Simulation summary

Calculations on the reaction Hf(N2H4)* + N2H4(g) → Hf(N2H4)2* at a top Hf atom (originally bonded to 6 F) on HfF4(100) (1.52 nm² cell) with r²SCAN+rVV10 (remark: not checked against measurements) yield a reaction energy of the ligand's uptake of -1.46 eV. Calculations on the reaction HfH* + F* + SiH4(g) → HfH2* + SiH3F(g) at a top Hf atom (originally bonded to 6 F; already out on the surface, 6.3 Å from its lattice site) on fluorinated monoclinic HfO2(-111), with 18.3 F per nm² (in a rebuilt form of the surface, 1.31 nm² cell) with r²SCAN+rVV10 (remark: not checked against measurements; includes a rearrangement of the surface; the surface has many rebuilt forms, and lower ones may exist; the surface is metastable, as it has a lower form) yield a reaction energy of the ligand's uptake of 0.82 eV. Calculations on the reaction YH2* + F* + SiH4(g) → YH3* + SiH3F(g) at a top Y atom (originally bonded to 3 O and 3 F) on bixbyite-structure Y2O3(111) fluorinated to 3.1 F per nm² (lateral cell area of 1.94 nm²) with r²SCAN+rVV10 (remark: not checked against measurements) yield a reaction energy of the ligand's uptake of 1.32 eV. Calculations on the reaction Ga(NMe2)* + F* + Ga(NMe2)3(g) → Ga(NMe2)2* + GaF(NMe2)2(g) at a top Ga atom (originally bonded to 3 N and 3 F) on GaN(0001) with three F for every four top Ga atoms (lateral cell area of 1.40 nm²) with r²SCAN+rVV10 (remark: not checked against measurements; a state may be metastable; the polar slab has an unscreened field) yield a reaction energy of the ligand's uptake of -0.38 eV. Calculations on the reaction Hf(C2H5)* + F* + Zn(C2H5)2(g) → Hf(C2H5)2* + ZnF(C2H5)(g) at a top Hf atom (originally bonded to 6 F) on amorphous HfOF2 (lateral cell area of 1.39 nm²) with HSE06-D3(BJ)//r²SCAN+rVV10 (remark: not checked against measurements; a state may be metastable; one site of one small amorphous model) yield a reaction energy of the ligand's uptake of 0.91 eV. Calculations on the reaction Ti(acnac)2* + Hacnac(g) → Ti(acnac)3* + H* (on O) (acnac = 4-iminopent-2-en-2-olate) at a top Ti atom (originally bonded to 5 O) on bare anatase TiO2 (101) slab (lateral cell area of 1.55 nm²) with rev-vdW-DF2//r²SCAN+rVV10 (remark: not checked against measurements; a state may be metastable; crowded by its periodic images) yield a reaction energy of the ligand's uptake of -0.66 eV. With ωB97M-V//r²SCAN+rVV10, we obtain for the reaction Al(CF3COO)2* + F* + CF3COOH(g) → Al(CF3COO)3* + HF(g) at a top Al atom (originally bonded to 6 F) on α-AlF3(01-12) at its sixfold-coordinated site (lateral cell area of 1.92 nm²) (remark: not checked against measurements; a state may be metastable) a reaction energy of the ligand's uptake of 0.77 eV.